## Cs₂NbI₆ (Fm-3m)
SCAN+rVV10 results
remark: doubtful: it includes the strain energy of another functional's geometry
formation energy: -1.33 eV/atom

## CaLaNi2Si4 (Amm2)
DFT (PBEsol) results
formation energy: -0.76 eV/atom

## GaBiSe (R-3m)
rev-vdW-DF2 results
formation energy: -0.19 eV/atom

## Pt₂CoSi (Fmmm)
PET-OMat-S (machine-learned potential) results
formation energy: -0.44 eV/atom

## BaAg₂SnTeS₂Se (P1)
DFT (LDA) results
remark: doubtful: it includes the strain energy of another functional's geometry
formation energy: -0.73 eV/atom

## Sc₄TiMnPt₆ (P-3m1)
DFT (r2SCAN) results
formation energy: -1.10 eV/atom

## Ti₆Al₂O (P-3m1)
DFT (LDA) results
formation energy: -0.97 eV/atom

## Ca2YTe3 (P-3m1)
DFT (PBEsol) results
formation energy: -1.56 eV/atom

## RuAl₂Mo₂C₅ (R3m)
DFT (r2SCAN) results
formation energy: 0.30 eV/atom

## RbBe₄As₂P (C2/m)
DFT (r2SCAN) results
formation energy: -0.32 eV/atom

## In₂B₂Al₃Sb₇ (R3m)
DFT (PBEsol) results
formation energy: 0.23 eV/atom

## VMo₂ (P2₁/m)
PET-OMat-S (machine-learned potential) results
formation energy: -0.08 eV/atom